According to r2SCAN meta-GGA, orthorhombic Au1 Na1 Si1 in Imm2 has a magnetic moment of 0.00 Bohr magnetons per atom. According to r2SCAN+rVV10, hexagonal Cu1 O3 Sc1 in P63/mmc has a volumetric mass density of 4.87 g/cm3, a decomposition energy (negative if stable) of 164 meV atom⁻¹, a cohesive energy E_c of 5.51 eV per atom and a DOS at E_F of 0.44 per eV per atom. According to r2SCAN+rVV10, tetragonal Hg2 Pd3 in I4/mmm has a volumetric mass density of 14.35 g/cm3, a decomposition energy (negative if stable) of 23 meV atom⁻¹, a cohesive energy E_c of 3.18 eV per atom and a DOS at E_F of 0.27 per eV per atom. At the r2SCAN+rVV10 level, orthorhombic H3 O2 P1 in Cmc21 shows a formation enthalpy of -1.02 eV per atom. Experiment gives H3 O2 P1 (P21212) a formation enthalpy of -145.5 kcal/mol (relative to white phosphorus). At the isotropic Eliashberg theory in r2SCAN level, orthorhombic B1 Ru2 Zn1 in Amm2 shows a T_c obtained from the isotropic Eliashberg equations with the r²SCAN functional of 0.0 K. According to r2SCAN meta-GGA, monoclinic F4 Fe1 I1 Tl2 in P21/c has a formation enthalpy of -1.99 eV per atom. According to PBEsol, Reuss's bound at 300 K, anti-Th3P4-type La4Sb3 has a Reuss-averaged bulk modulus at 300 K (PBEsol) of 57.6 GPa. At the DFT-LDA level, monoclinic Al1 C2 Li1 N4 in C2/m shows a magnetic moment of 0.00 Bohr magnetons per atom. According to r2SCAN meta-GGA, monoclinic Ga1 Hf1 Mo8 in C2/m (spin polarization neglected) has a volumetric mass density of 10.57 g/cm3, a cohesive energy E_c of 5.46 eV per atom and a DOS at E_F of 0.736 per eV per atom. According to phonons alone in r2SCAN, at 300 K, rhombohedral F1 Li2 Pd1 in R-3m has a r2SCAN electron mean free path at 300 K of 37.1 nm. At the r2SCAN meta-GGA level, tetragonal MnCuAs shows a magnetic moment of 0.00 Bohr magnetons per atom. At the a learned potential, quasi-harmonic to first order, on a structure that the potential relaxed and DFT didn't level, orthorhombic Ge4 Ir3 La2 in Cmcm shows a MLIP-predicted c-axis CTE at 300 K of 7.9 ppm/K. According to r2SCAN meta-GGA, LaTiNbO6 in Pc has a volume per atom of 12.7 A^3/atom. At the r2SCAN+rVV10 level, triclinic Cl1 Nb1 O4 in P1 shows a magnetic moment of 0.00 Bohr magnetons per atom. At the DFT (PBEsol) level, tetragonal Cu2 Rb1 S2 in I4/mmm shows a smallest principal value of the phonon-limited resistivity tensor at 300 K of 31.68 uOhm cm, an electrical resistivity anisotropy ratio (max/min) of 5.87, an electron-phonon resistivity at 77 K in the Ziman approximation of 6.67 uOhm cm, a phonon-limited TCR at 300 K of 0.37 % per K, a Drude transport lifetime τ_tr at T = 300 K of 17.1 fs and a Drude plasma frequency ω_p from PBEsol of 2.55 eV. At the r2SCAN+rVV10 level, hexagonal Ge1 I4 Tl2 in P-62m shows a volume per atom of 37.4 A^3/atom.